According to one-shot HSE06 on r2SCAN+rVV10 orbitals and geometries, a free-standing (101) film of 6 cation layers cut from tetragonal (P42/nmc) Hf0.5Zr0.5O2 (indexed on a 3.6 × 3.6 × 5.2 Å cell, Hf and Zr in alternate planes, bare, doped with 2 Ga for Hf and 1 O vacancy per 45 Å² cell, dopants in the middle layers) (remark: not checked against measurements; the doped film is only metastable) has an energy of solution per Ga ion, β-Ga2O3 taken up, monoclinic HfO2 given off of 0.824 eV per Ga. According to one-shot HSE06 on r2SCAN+rVV10 orbitals and geometries, free-standing SnO2 in the rutile structure (P42/mnm, (110) slab, thickness = 6 cation layers) (2×1 cell, bare, doped with 2 Ga for Sn and 1 O vacancy per 43 Å² cell, dopants in the middle layers) (remark: not checked against measurements) has a solution energy (taking up β-Ga2O3 and giving off rutile SnO2) of 0.847 eV per Ga.